* PdMg4Y [Cmcm, #63]: r²SCAN+rVV10 weighted surface energy of the Wulff shape 1.058 J/m^2, Wulff area fraction of the main facet family 23 %, flatness of the Wulff construction 1.06, elongation of the equilibrium crystal habit 1.04, sphericity (Wulff construction) 0.96, energy of formation of a 5 nm nanocrystal -0.130 eV/atom
* Cu [Fm-3m]: GGA-PBEsol weighted surface energy of the Wulff shape 1.76 J/m^2, Wulff area fraction of the main facet family 55 %, flatness of the Wulff construction 1, elongation of the equilibrium crystal habit 1, sphericity (Wulff construction) 0.95, energy of formation of a 5 nm nanocrystal 0.158 eV/atom; vs observed: mean surface energy = 1.72 J/m² (solid at melting point)